Calculated properties

Q: What does HSE06 ΔSCF on r²SCAN+rVV10 geometries give for a Cl atom (in ClF; bonded to F, and to O of the surface) of reacted ClF3 (split into ClFO (with O from the slab, with no bond to the surface) and 2 × F (on Si)) on dried amorphous SiO2, with strained, exposed Si and 1.4 free OH per nm² (coverage 0.69 per nm²) (remark: its lab check passed, but had no case like this; one small patch, and a learned potential made the glass; the surface is metastable, as it has a lower form; other products may be lower; less sure, as electrons probably drifted into a level that the hole pulls down)?
A: The Cl 2p3/2 core ionization energy (relative to the vacuum level of the surface with no adsorbate, calibrated using one experimental peak) is 211.22 eV.

Task: estimate the r²SCAN ΔSCF on r²SCAN+rVV10 geometries result for a Cl atom (bonded to Si; Cl-Si 2.03 Å; one of 4 alike) of intact adsorbed Si2Cl6 on amorphous Al$_{2}$O$_{3}$ with 7.2 OH groups/nm² (adsorbed at an areal density of 0.90/nm²) (remark: its lab check passed, but had no case like this; one small patch, and a learned potential made the glass; the surface is metastable, as it has a lower form; a bond of the surface opens).
Answer: Cl 2p3/2 core ionization energy (relative to the vacuum level of the surface with no adsorbate, calibrated using one experimental peak) 204.80 eV

Q: What does r²SCAN ΔSCF on r²SCAN+rVV10 geometries give for a Cl atom (in Cl2Nb; bonded to Nb; one of 2 alike) of reacted NbCl5 (split into Cl2Nb (on Si) and 3 × Cl (on Si)) on clean (100) surface of silicon with p(2×2) ordering of buckled dimers (adsorbed at an areal density of 0.85/nm²) (remark: its lab check passed, but had no case like this; other products may be lower; less sure, as electrons probably drifted into a level that the hole pulls down)?
A: The Cl 2p3/2 core ionization energy (relative to the vacuum level of the surface with no adsorbate, calibrated using one experimental peak) is 203.80 eV.

Task: estimate the PBEsol ΔSCF on r²SCAN+rVV10 geometries result for a Cl atom (in Cl4W; bonded to W, and to Ru of the surface) of reacted WCl6 (split into Cl4W (on Al and Ru) and 2 × Cl (on Al and Ru)) on pristine RuAl (110) facet (adsorbed at an areal density of 1.00/nm²) (remark: its lab check passed, but had no case like this; other products may be lower).
Answer: Fermi-referenced Cl 2p3/2 XPS binding energy calibrated to a single measured peak 198.85 eV

Q: What does RPBE ΔSCF on r²SCAN+rVV10 geometries give for a Cl atom (bonded to Mo) of intact adsorbed MoCl5 on bare Ir(111) (coverage 0.98 per nm²) (remark: its lab check passed, but had no case like this; may be in another magnetic state; a charge-transfer final state, so the main line may lie higher)?
A: The Fermi-referenced Cl 2p3/2 XPS binding energy calibrated to a single measured peak is 197.31 eV.

Q: What does r²SCAN ΔSCF on r²SCAN+rVV10 geometries give for a Cl atom (bonded to 3 Ru of the surface) of reacted WOCl4 (split into Cl3OW (on Ru) and Cl (on Ru)) on bare Ru(0001) (coverage 0.99 per nm²) (remark: its lab check passed, but had no case like this; other products may be lower)?
A: The Fermi-referenced Cl 2p3/2 XPS binding energy calibrated to a single measured peak is 198.86 eV.

Task: estimate the HSE06 ΔSCF on r²SCAN+rVV10 geometries result for a Cl atom (in Cl5Si2; bonded to Si; one of 3 alike) of the adsorbed product of the step O-H* + Si2Cl6 → O-Si(SiCl3)Cl2* + HCl (SiCl3 = trichlorosilyl) on hydroxylated monoclinic HfO2(-111), with 2.3 terminal OH and 2.3 bridging OH per nm² (coverage 0.76 per nm²) (remark: its lab check passed, but had no case like this; the product may have lower forms).
Answer: Cl 2p3/2 core ionization energy (relative to the vacuum level of the surface with no adsorbate, calibrated using one experimental peak) 204.34 eV

Q: What does RPBE ΔSCF on r²SCAN+rVV10 geometries give for a Cl atom (in CH3Cl2Si; bonded to Si) of reacted SiMeCl3 (split into CH3Cl2Si (on Cu) and Cl (on Cu)) on Cu(111) (clean surface) (adsorbed at an areal density of 1.14/nm²) (remark: its lab check passed, but had no case like this; other products may be lower)?
A: The Fermi-referenced Cl 2p3/2 XPS binding energy calibrated to a single measured peak is 198.90 eV.

Q: What does RPBE ΔSCF on r²SCAN+rVV10 geometries give for a Cl atom (bonded to 3 Mo of the surface; one of 2 alike) of reacted TaCl5 (split into Cl3Ta (on Mo) and 2 × Cl (on Mo)) on Mo(110) (clean surface) (adsorbed at an areal density of 0.89/nm²) (remark: its lab check passed, but had no case like this; other products may be lower)?
A: The Fermi-referenced Cl 2p3/2 XPS binding energy calibrated to a single measured peak is 199.46 eV.

Task: estimate the RPBE ΔSCF on r²SCAN+rVV10 geometries result for a Cl atom (bonded to Si; one of 5 alike) of intact adsorbed Si2Cl6 on bare NiSi(010), in the setting Pnma, whose b is the shortest axis (coverage 0.89 per nm²) (remark: its lab check passed, but had no case like this; the thin slab distorts; the surface is metastable, as it has a lower form; at best metastable, as a reacted form is lower; a charge-transfer final state, so the main line may lie higher).
Answer: Fermi-referenced Cl 2p3/2 XPS binding energy calibrated to a single measured peak 200.62 eV

Task: estimate the r²SCAN ΔSCF on r²SCAN+rVV10 geometries result for a Cl atom (in Cl2MoO; bonded to Mo, and to W of the surface) of the adsorbed product of the step MoO2Cl2 → MoOCl2* + O* on W(110) (clean surface) (adsorbed at an areal density of 0.88/nm²) (remark: its lab check passed, but had no case like this; the product may have lower forms).
Answer: Fermi-referenced Cl 2p3/2 XPS binding energy calibrated to a single measured peak 198.61 eV

Task: estimate the PBEsol ΔSCF on r²SCAN+rVV10 geometries result for a Cl atom (bonded to Si, and to Al of the surface) of intact adsorbed SiMe3Cl on pristine AlN (10-10) facet (adsorbed at an areal density of 1.08/nm²) (remark: its lab check passed, but had no case like this; at best metastable, as a reacted form is lower).
Answer: Cl 2p3/2 core ionization energy (relative to the vacuum level of the surface with no adsorbate, calibrated using one experimental peak) 205.62 eV

Task: estimate the PBEsol ΔSCF on r²SCAN+rVV10 geometries result for a Cl atom (bonded to 3 Rh of the surface) of reacted BCl3 (split into BCl2 (on Rh) and Cl (on Rh)) on Rh(111) (clean surface) (adsorbed at an areal density of 1.01/nm²) (remark: its lab check passed, but had no case like this; other products may be lower).
Answer: Fermi-referenced Cl 2p3/2 XPS binding energy calibrated to a single measured peak 198.77 eV

Q: What does PBEsol ΔSCF on r²SCAN+rVV10 geometries give for a Cl atom (in Cl4Mo; bonded to Mo, and to Ti of the surface; one of 4 alike) of the adsorbed product of the step MoCl5 → MoCl4* + Cl* on pristine TiN (100) facet (adsorbed at an areal density of 0.86/nm²) (remark: its lab check passed, but had no case like this; the product may have lower forms)?
A: The Fermi-referenced Cl 2p3/2 XPS binding energy calibrated to a single measured peak is 198.91 eV.